First-principles data

Task: estimate the r2SCAN result for SrMgMn2Sn2 (P4/nmm, #129).
Answer: mass density 4.89 g/cm³, energy relative to competing phases 59 meV/atom and atomisation energy per atom 3.06 eV atom⁻¹

Q: What does r2SCAN give for double perovskite strontium copper tellurate?
A: The mass density is 6.12 g/cm³ and the atomisation energy per atom is 4.71 eV atom⁻¹.

Task: estimate the r2SCAN result for Cs3AgCl4 (I-43m).
Answer: mass density 3.92 g/cm³, energy relative to competing phases 50 meV/atom and atomisation energy per atom 3.08 eV atom⁻¹

Task: estimate the r2SCAN+rVV10 result for K3Cu3Sb2 (R-3m, #166).
Answer: mass density 4.19 g/cm³, energy relative to competing phases 84 meV/atom and atomisation energy per atom 2.86 eV atom⁻¹

In the lab, PbTiO3 (macedonite, tetragonal perovskite, P4mm) shows a density of 7.82 g/cm³.
Task: estimate the PBE result for PbTiO3 (lead titanium oxide) (Fd-3m, #227) (no spin).
Answer: mass density 7.27 g/cm³, atomisation energy per atom 5.64 eV atom⁻¹ and electronic density of states at the Fermi level N(E_F) 0.48 per eV per atom

Q: What does r2SCAN+rVV10 give for IrSi3P3 (Cm, #8)?
A: The mass density is 5.28 g/cm³, the energy relative to competing phases is -111 meV/atom and the atomisation energy per atom is 5.20 eV atom⁻¹.

Q: What does PBE give for TiVAlB6 (R3m, #160)?
A: The mass density is 4.27 g/cm³, the energy relative to competing phases is 0 meV/atom, the atomisation energy per atom is 6.35 eV atom⁻¹ and the electronic density of states at the Fermi level N(E_F) is 0.11 per eV per atom.

As measured, GdCrS3 (monoclinic, P21/c) has a density of 5.29 g/cm³ (X-ray density).
Q: What does PBE give for GdCrS3 (Pnma)?
A: The mass density is 5.54 g/cm³, the energy relative to competing phases is 14 meV/atom and the atomisation energy per atom is 4.80 eV atom⁻¹.

Task: estimate the r2SCAN+U result for LiNi2O4 (Imma, #74).
Answer: mass density 4.84 g/cm³ and energy relative to competing phases -14 meV/atom

Q: What does r2SCAN give for Lu4B3C4 (C2/m, #12)?
A: The mass density is 9.40 g/cm³, the energy relative to competing phases is -14 meV/atom, the atomisation energy per atom is 6.68 eV atom⁻¹ and the electronic density of states at the Fermi level N(E_F) is 0.16 per eV per atom.

Task: estimate the r2SCAN result for MoB3P5 (P3m1, #156).
Answer: mass density 3.97 g/cm³, energy relative to competing phases 36 meV/atom and atomisation energy per atom 5.04 eV atom⁻¹

Q: What does r2SCAN+rVV10 give for Mn2MoCl7 (C2, #5)?
A: The mass density is 3.26 g/cm³ and the atomisation energy per atom is 3.70 eV atom⁻¹.

Measurements on Ba2Sb (La2Sb type, I4/mmm) find a density of 5.23 g/cm³ (X-ray diffraction).
Task: estimate the r2SCAN+rVV10 result for Ba2Sb (Pnma, #62).
Answer: mass density 5.28 g/cm³, energy relative to competing phases 26 meV/atom, atomisation energy per atom 3.51 eV atom⁻¹ and electronic density of states at the Fermi level N(E_F) 0.08 per eV per atom

Task: estimate the r2SCAN result for SrLu2O4 (strontium lutetium oxide) (Fd-3m, #227).
Answer: mass density 7.46 g/cm³, energy relative to competing phases 38 meV/atom and atomisation energy per atom 6.67 eV atom⁻¹

Task: estimate the r2SCAN+rVV10 result for Rb2NaAu3Bi2 (R3m, #160).
Answer: mass density 8.26 g/cm³, energy relative to competing phases 31 meV/atom and atomisation energy per atom 2.77 eV atom⁻¹

Q: What does r2SCAN give for ordered BaAs0.5P2.5 (Cm, #8)?
A: The mass density is 4.15 g/cm³, the energy relative to competing phases is 44 meV/atom, the atomisation energy per atom is 3.77 eV atom⁻¹ and the electronic density of states at the Fermi level N(E_F) is 0.01 per eV per atom.

In the lab, BaNiS2 (P4/nmm) shows a density of 4.93 g/cm³ (tetragonal, single crystal, from cell volume, X-ray).
Q: What does r2SCAN+rVV10 give for BaNiS2 (P4/nmm, #129)?
A: The mass density is 4.93 g/cm³, the energy relative to competing phases is 18 meV/atom, the atomisation energy per atom is 4.78 eV atom⁻¹ and the electronic density of states at the Fermi level N(E_F) is 0.26 per eV per atom.

Task: estimate the r2SCAN result for SrAuAs (P63/mmc).
Answer: mass density 8.03 g/cm³, energy relative to competing phases -118 meV/atom, atomisation energy per atom 3.76 eV atom⁻¹ and electronic density of states at the Fermi level N(E_F) 0.03 per eV per atom

Q: What does r2SCAN give for Ca3MnSnTe2 (P4/nmm, #129)?
A: The mass density is 4.42 g/cm³, the energy relative to competing phases is 12 meV/atom and the atomisation energy per atom is 3.79 eV atom⁻¹.

Q: What does r2SCAN+D4 give for S2Cl2 (sulfur monochloride) (Fdd2, #43)?
A: The mass density is 1.88 g/cm³ and the energy relative to competing phases is 22 meV/atom.

Task: estimate the r2SCAN+rVV10 result for Cs2Li2HfTe4 (C222, #21).
Answer: mass density 4.82 g/cm³, energy relative to competing phases -14 meV/atom and atomisation energy per atom 3.61 eV atom⁻¹

Measurements on BaAlF5 (α, orthorhombic, P212121) find a density of 4.53 g/cm³ (powder).
Task: estimate the r2SCAN result for BaAlF5 (barium aluminum pentafluoride) (Immm, #71).
Answer: mass density 4.62 g/cm³, energy relative to competing phases 94 meV/atom and atomisation energy per atom 5.41 eV atom⁻¹

Q: What does r2SCAN give for TlCu2Se2 (I4/mmm)?
A: The mass density is 7.64 g/cm³, the energy relative to competing phases is -41 meV/atom, the atomisation energy per atom is 3.30 eV atom⁻¹ and the electronic density of states at the Fermi level N(E_F) is 0.44 per eV per atom.

Task: estimate the r2SCAN result for B2 HfPt.
Answer: mass density 17.03 g/cm³, atomisation energy per atom 7.03 eV atom⁻¹ and electronic density of states at the Fermi level N(E_F) 0.71 per eV per atom